* CdSnSbAs (I212121), at 300 K: r²SCAN+rVV10 lattice thermal conductivity 4.6 W/(m K), isotopically pure lattice thermal conductivity 4.6 W/(m K), lattice thermal conductivity in 100 nm grains 2.2 W/(m K), lattice thermal diffusivity 3.6 mm²/s, isochoric heat capacity 1.28 MJ/(m³ K), heat capacity weighted anharmonic linewidth percent of frequency 1.7
* RbY(SeO3)Cl2 (P-1, triclinic), hole transport: HSE06+SOC (remark: The holes are so heavy that they may hop rather than move in bands, which the calculation assumes) Seebeck coefficient at 600 K (doping 1e+18 per cm³) 787 μV/K, Seebeck coefficient at 600 K (doping 1e+19 per cm³) 588 μV/K, Seebeck coefficient at 600 K (doping 1e+20 per cm³) 390 μV/K, Seebeck coefficient at 600 K (doping 1e+21 per cm³) 196 μV/K